PBEsol predicts that Ta2Co3Sn (space group P63/mmc) has a bulk modulus of 234 GPa. HSE06 predicts that a TaSi₂C₃(110) slab (space group Cmc2₁, #36) (film 14.7 angstroms in thickness) has a density of states within about 0.2 eV of the Fermi level of 0.249 states/eV per atom. r2SCAN predicts that PtPd₆Ag (space group P4/mmm, #123) has a volume of 15 Å³/atom. HSE06 gives a neutral O vacancy (site 4 of 4) in TaNbO4 (space group I41) (24-atom cell) a computed widest gap near the Fermi level of 0.716 eV and a computed gap between filled and empty levels of 0.716 eV. r2SCAN+SOC gives Ir₅InAl₄ (space group P4/mmm, #123) a density of states within about 0.2 eV of the Fermi level of 0.233 states/eV per atom. vdW-DF gives Sn incorporated on the Cr sublattice (Sn(Cr)) (site 1 of 2) in CaCr₂HfO₆ (space group R3, #146) (1 out of 8) (remark: doubtful: it includes the strain energy of another functional's geometry) a substitution energy of 3.6 eV. MACE-MPA-0 (machine-learned potential) gives Te incorporated on the Se sublattice (Te(Se)) (5-fold site) in IrIn₆Se₂S (space group P1, #1) (1 out of 6) a substitution energy of 0.4 eV. r2SCAN gives In incorporated on the Sn sublattice (In(Sn)) in SnGe₅Si₂ (space group Pmm2, #25) (1 out of 4) a substitution energy of 0.4 eV. LDA predicts that HfNb₅Mn₄Ru₂ (space group I4mm, #107) (dopants close together) has a density of states within about 0.4 eV of the Fermi level of 0.730 states/eV per atom. PBEsol predicts that neutral antisite Te on the Hg sublattice (Te(Hg)) in HgCdSeTe (space group R3m, #160) (periodic cell with 28 atoms) has a mean outward shift of the defect site's first shell of neighbours of 0.098 Å and a largest shift of a host atom of 0.198 Å. r2SCAN predicts that Sc incorporated on the Sr sublattice (Sc(Sr)) (12-fold site) in Sr₅Bi₂O₂ (space group P4/mmm, #123) (1 out of 20) has a lattice constant a of 5.061 Å, a lattice constant c of 10.09 Å, a mean distance from the doped site to its 2 nearest neighbours of 2.056 Å and a change in volume per atom of -0.833 %. vdW-DF-cx gives BaSc₂As₂ (space group I4/mmm, #139) (remark: doubtful: it includes the strain energy of another functional's geometry) a formation energy of -1.2 eV/atom. r2SCAN gives a Pd₂AuAg₂In₂(100) slab (space group C2/m, #12) (film 9.1 angstroms in thickness) a surface energy of 1.0 J/m2. HSE06 gives Co incorporated on the P sublattice (Co(P)) in wurtzite-derived Mg₂PN₃ (1 out of 6) a computed gap between filled and empty levels of 2.289 eV. PBEsol gives the (110) surface of V2MoFe (space group Fm-3m) (4.1 Å film) a work function of 4.5 eV. r2SCAN predicts that Ni₅InP (space group P4/mmm, #123) (remark: doubtful: the average over energy may be far from the value at the Fermi level itself, and can even change the other way) has a density of states within about 0.4 eV of the Fermi level of 0.385 states/eV per atom.